DFT results

Crystal & Space group & Case & Method & Mean U by linear response in r2SCAN [eV] & Mean V to the ligands by linear response in r2SCAN [eV] \\
\hline
Mn₄AsCl₅ & P2/m, monoclinic & element: Mn & r2SCAN+U+V & 4.49 & 0.04 \\
Li3Fe(PO4)2 & C2/m & - & r2SCAN+U+V & 5.61 & 1.16 \\
MgFe₃B₈O₁₆ & C2, monoclinic & element: Fe & r2SCAN+U+V & 6.28 & 0.73 \\
CrMnAs & R3̄m, rhombohedral & element: Mn & r2SCAN+U+V & 4.70 & 0.03 \\
CuFeCl₄ & P4̄2c, tetragonal & element: Fe & r2SCAN+U+V & 5.04 & 0.15 \\
Rb₆Cr₅S₈ & I4mm, tetragonal & element: Cr & r2SCAN+U+V & 5.70 & 0.19 \\
NaTiF₄ & P2₁/c, monoclinic & element: Ti & r2SCAN+U+V & 4.72 & 1.51 \\
BiMnO₂Br & P4mm, tetragonal & element: Mn & r2SCAN+U+V & 5.97 & 0.82 \\
TiVF₆ & P312, trigonal & element: V & r2SCAN+U+V & 6.67 & 1.63 \\
manganous chloride & P1̄, triclinic & element: Mn & r2SCAN+U+V & 4.40 & 0.09 \\
Cs₂MnF₅ & P4/mmm, tetragonal & element: Mn & r2SCAN+U+V & 4.85 & 1.62 \\
K3Cr4F12 & R-3 & element: Cr & r2SCAN+U+V & 6.45 & 1.70 \\
VReF₆ & R3̄, rhombohedral & element: V & r2SCAN+U+V & 6.46 & 1.54 \\
La₂NiO₄ & I4/mmm, tetragonal & element: Ni & r2SCAN+U+V & 7.31 & 0.78 \\
Na₂NiPdF₆ & R3, rhombohedral & element: Pd & r2SCAN+U+V & 4.34 & 1.21 \\
FeMoCl₆ & P3̄1c, trigonal & element: Mo & r2SCAN+U+V & 3.79 & 0.59 \\